Calculated properties

monoclinic GaAuY2 (P2_1/m, no. 11) was studied in r2SCAN, where its electric field gradient Vzz at Au equals 32.2 ×10²¹ V/m², its asymmetry parameter η of the Au EFG tensor equals 0.16, its magnitude of e²qQ/h at the Au site equals 426 MHz and its highest ν_NQR(Au) equals 214 MHz. Within r2SCAN, TiVGeC (P63mc) is found to have a T_Curie of 86 K. hexagonal AlMgLa3S7 (P6_3, no. 173) was studied in r2SCAN, where its Kurtz–Perry effective second-harmonic generation coefficient dKP equals 0.69 pm/V, its largest second-harmonic generation d coefficient for all-parallel polarisations equals 1.36 pm/V and its Miller δ equals 0.006 pm/V. Within r2SCAN+rVV10 with HSE06 band edges, Pbca ZnAs(010) on Pm-3m SrTiO3(110) is found to have an Ev(ZnAs) - Ev(SrTiO3) of 2.36 eV and an Ec(ZnAs) - Ec(SrTiO3) of -0.07 eV.